Calculated properties

MACE-MPA-0 (machine-learned potential) predicts that Zr6HfGeO16 (C2) has a K0 of 176 GPa.